Computed values

Crystal	Space group	Functional	Density of states at the Fermi level [per eV per atom]
La3Pd2In3	P-62m, No. 189	r2SCAN	0.71
La2Pd4Au2Ge	I4/mmm, No. 139	r2SCAN	0.39
Au2RhIn	I-4m2, No. 119	r2SCAN	0.30
La2AgBi4	P-4m2	r2SCAN+rVV10	0.49
IrZnSn	P4/nmm	r2SCAN	0.27
MnFeIr4Ga2	P4/mmm, No. 123	r2SCAN	0.20
YRuZn2	P21/m, No. 11	r2SCAN	0.55
Y3SiTe2	Immm, No. 71	r2SCAN+rVV10	0.33
ZrNi2Pt	I-4m2, No. 119	r2SCAN	0.49
CaZn11Ga	C2/m, No. 12	r2SCAN	0.20
NbIrP	P-62m, No. 189	r2SCAN	0.59
Y5InAl2	I4/mcm, No. 140	r2SCAN	0.58
LiLa2Rh4As3	P-4m2, No. 115	r2SCAN	0.35
La2Ir3PtP4	P-4m2, No. 115	r2SCAN	0.39
MgPdAgAl	F-43m, No. 216	r2SCAN	0.28
Ta2Nb3Ru3	R3m, No. 160	r2SCAN	0.36
RbAl2Br8	C2/m, No. 12	r2SCAN+rVV10	0.29
CaNi2Si	Pmmn, No. 59	r2SCAN	0.34
CrMo2Te6	C2/m, No. 12	r2SCAN+rVV10	0.31
CaMgZn	P21/c	r2SCAN	0.59
Fe3Pd6Cu2	C2/m, No. 12	r2SCAN	0.53
Sc4Zn3In	R-3m	r2SCAN	0.80
Ta3NbC2As2	P3m1	r2SCAN	0.30
Zn5Ga2Al	Pbam, No. 55	r2SCAN	0.28